DFT results

Hartree-Fock predicts that HgSe (R3m) has a calculated energy band gap of 5.62 eV. Experiment gives HgSe (F-43m) a band gap of 0.0 eV (zero-gap material).
MS0 gives cubic Lu3SnC (Pm-3m) a calculated energy band gap of 0.00 eV.
PBEsol predicts that ZrSi2 (Cmcm) (-3% uniaxial strain along [100]) has a calculated energy band gap of 0.00 eV. In the lab, unstrained ZrSi2 (Cmcm) shows a band gap of 0 eV (metallic, no gap).
DD-RSH-CAM gives ScGa2AlN4 (P3m1) (-4.5% biaxial strain in the (0001) plane, other dimensions held) a calculated energy band gap of 4.48 eV.
vdW-DF3-opt1 predicts that orthorhombic BS (Fmm2) has a calculated energy band gap of 1.93 eV. Experiment gives BS (rhombohedral (r-BS), R-3m) an optical gap of 3.1 eV (powder, absorption onset at 400 nm, p-type, UV-vis absorption).
WC predicts that tetragonal Cu2Se (P4_32_12) has a calculated energy band gap of 0.27 eV. In the lab, Cu2Se (α, Fm-3m) shows a band gap of 1.25 eV.
SCAN+rVV10 predicts that rhombohedral SnGeBi2Se5 (R3m) (remark: doubtful: the gap is so narrow that the bands may be crossed or inverted) has a calculated energy band gap of 0.12 eV.
HSE06 predicts that triclinic MnSnF6 (P-1) (remark: not the ground state) has a calculated energy band gap of 3.95 eV.
GW (G0W0@HSE06) gives rock-salt YN (Fm-3m) a calculated energy band gap of 1.15 eV. Experimentally, it has a band gap of 1.5 eV.
HSE06 gives tetragonal CuZnHgBS4 (I-4) a calculated energy band gap of 1.91 eV.
DSH gives ZrTa3O6 (R-3) a calculated energy band gap of 2.37 eV.
HSE03 predicts that tetragonal Ni5SiAs (P4/mmm) (+1% strain along the [001] axis, no transverse cell relaxation) has a calculated energy band gap of 0.00 eV.
SCAN+rVV10 predicts that trigonal ZrReS2Te2 (P3m1) has a calculated energy band gap of 0.00 eV.
r2SCAN gives cubic Ca2Si (+1.5% uniaxial strain parallel to [001]) a calculated energy band gap of 0.72 eV. In experiments on unstrained Ca2Si (Pnma), the band gap is 0.9 eV (298 K).
PBEsol predicts that cubic TaNbV4 (F-43m) (lattice parameters set to ZrNbV4 values) has a calculated energy band gap of 0.00 eV.
HISS+SOC predicts that tetragonal Cu2HgSiSe4 (I-42m) (-4.5% biaxial (001) strain at constant perpendicular cell length) has a calculated energy band gap of 1.88 eV.
r2SCAN gives Ni2SiO4 spinel (-1.6% equibiaxial strain in (110)) a calculated energy band gap of 2.30 eV.
vdW-DF3-opt2 gives tetragonal LaRu2GeSi (I4mm) a calculated energy band gap of 0.00 eV.
HISS gives tetragonal SrMgZnGa2 (I-4m2) (under 3 GPa pressure) a calculated energy band gap of 0.00 eV.
HSE06 gives Li2PbF6 (P-31m) a calculated energy band gap of 5.39 eV.
HSE06 predicts that tetragonal ZrIn2Al (I-4m2) has a calculated energy band gap of 0.00 eV.
r²SCAN+D4 predicts that orthorhombic BiGaO3 (Pcca) (+2.4% uniaxial strain parallel to [001]) has a calculated energy band gap of 2.43 eV.
HSE06 gives monoclinic Rb2AuCuSe2 (C2/m) a calculated energy band gap of 2.37 eV.
r²SCAN+SOC predicts that orthorhombic V2Ag (Fmmm) has a calculated energy band gap of 0.00 eV.